DFT results

Q: What does hybrid DFT (HSE06) give for calcium replacing potassium (site 1 of 2) in rhombohedral K4Ta3NbO12 (potassium tantalum niobium oxide) (R-3m, rhombohedral) (1/8 substitution)?
A: The calculated widest gap near the Fermi level is 3.379 eV and the calculated gap between filled and empty levels is 0.000 eV.

Task: estimate the DFT (PBEsol) result for a (1 0 0)-oriented surface of tetragonal Ba5Sr4 intermetallic (I4/mmm, tetragonal) (14.3 Å thick film).
Answer: density of states within about 0.2 eV of the Fermi level 1.460 states/eV per atom

Task: estimate the PBEsol+D3 result for a (11-20)-oriented surface of rhombohedral Zn2In2O5 (zinc indium oxide) (R3m, rhombohedral) (5.2 Å thick film).
Answer: surface energy 1.3 J/m2

Task: estimate the DFT (r2SCAN) result for a neutral Se vacancy (next to 1 Cd and 3 Hg) in BeCdHg6Se8 (P-42m) (32-atom cell, from the pure elements) (remark: doubtful: it includes the strain energy of another functional's geometry).
Answer: defect formation energy 1.5 eV

Q: What does AM05 give for a (1 1 0)-oriented surface of orthorhombic Ni5Ge (nickel germanide) (Cmme, orthorhombic) (6.0 Å thick film)?
A: The net moment is 0.2 μB/atom.

Task: estimate the DFT (r2SCAN) result for calcium replacing palladium in cubic PdAl2 intermetallic (Fm-3m, cubic) (12.5% Ca doping).
Answer: lattice constant a 6.071 Å, mean distance from the doped site to its 8 nearest neighbours 3.315 Å and change in volume per atom 8.826 %

Q: What does DFT (PBEsol) give for a (0 1 0)-oriented surface of monoclinic NbPtGe (niobium platinum germanide) (P2_1/m, monoclinic) (5.8 Å thick film)?
A: The surface energy is 2.1 J/m2.

Q: What does DFT (LDA) give for orthorhombic CuFeSb2Te2 (Pmc2_1, orthorhombic) (remark: not the ground state; doubtful: it includes the strain energy of another functional's geometry)?
A: The energy of mixing from CuSbTe and FeSbTe in the Pnma structure is 10.36 meV/atom.

Task: estimate the DFT (PBEsol) result for oxygen replacing nitrogen in monoclinic Rb2TeN2 (C2/c, monoclinic) (1/12 substitution).
Answer: lattice constant a 10.46 Å, lattice constant b 5.982 Å, lattice constant c 10.50 Å, mean distance from the doped site to its nearest neighbour 1.214 Å and change in volume per atom 0.653 %

Q: What does HISS give for a 2D form of orthorhombic silicon monosulfide (Cmc2_1, orthorhombic) (4 layers thick) (remark: doubtful: the cells may differ in a second way, such as a distortion that only some of them made, so their differences needn't come from the stated change)?
A: The calculated smallest direct gap is 1.174 eV.

Q: What does DFT (r2SCAN) give for the neutral hydrogen interstitial in monoclinic sodium yttrium oxide (C2/c, monoclinic) (32-site supercell, all Δμ = 0 relative to the elemental phases) (remark: doubtful: it includes the strain energy of another functional's geometry)?
A: The defect formation energy is 2.8 eV.

Q: What does DFT (PBEsol) give for Fe4Ga2SnGe (I4/mmm)?
A: The energy of formation is 0.0 eV/atom.